| compound | space group | method | result |
|---|---|---|---|
| Ca2Pd4Sn3 | Cmce | r²SCAN | Bader partial charge averaged over Ca sites 1.40 e; Bader partial charge averaged over Pd sites -0.83 e; Bader partial charge averaged over Sn sites 0.17 e |
| L10 NiCu | P4/mmm | r²SCAN | magnetization 0.19 T; spin polarization at E$_F$ -57 % |
| ZrPt$_4$Al$_3$ | R$\bar{3}$m | r²SCAN | free-carrier plasma energy without interband screening 4.62 eV; unscreened plasma energy (minimum over polarisation directions) 3.95 eV; lowest plasmon energy ħω_pl 20.24 eV; localized surface plasmon resonance quality factor −ε$_1$/ε$_2$ at 633 nm 0.28; α$_s$ (opaque sample) 38 %; T$_{lum}$ (film thickness 10 nm) 27 % |
| Ni$_5$CuAl$_6$ | Cmmm | r²SCAN | position of the reflectivity dip 650 nm; reflectivity at the bottom of the spectral dip 29 % |
| Zr$_3$Pd$_2$Zn$_7$ | R$\bar{3}$m | r²SCAN | formation enthalpy -0.41 eV atom⁻¹ |
| Y2Cu3Si | Pmm2 | r²SCAN | CIELAB lightness L* 82; CIELAB a* -2; b* 18; C*$_{ab}$ 18 |
| La$_2$Ni$_5$Pt$_5$ | Pmmm | r²SCAN | D(E$_F$) with spin-orbit interaction 0.69 per eV per atom; atomization energy per atom with SOC 5.26 eV atom⁻¹ |
| TlHg$_2$PaCl$_6$ | Fm$\bar{3}$m | r²SCAN + SOC | r²SCAN energy gap with spin-orbit interaction 1.28 eV |
| Ba$_2$Ni$_2$Ir | R$\bar{3}$m | r²SCAN+rVV10 | ε″ (interband, 3 eV) 9.8; ε″ (interband, 5 eV) 4.2 |
| Ru2Ir | C2/m | r²SCAN | avg. Bader vol. (Ru) 13.1 Å3; avg. Bader vol. (Ir) 15.0 Å3 |
| Ba$_2$CaSb$_2$ | Ibam | r²SCAN+rVV10 | G 12.7 GPa; elastic modulus 33.3 GPa; transverse contraction ratio 0.31; volumetric mass density 4.46 g cm⁻³; hydrostatic bulk modulus 29.4 GPa; universal anisotropic index 0.91 |
| La3Rh8Au | R-3m | r²SCAN | width of the hyperbolic frequency range 0.00 eV; average interband ε₂ between 800 and 2500 nm 50 |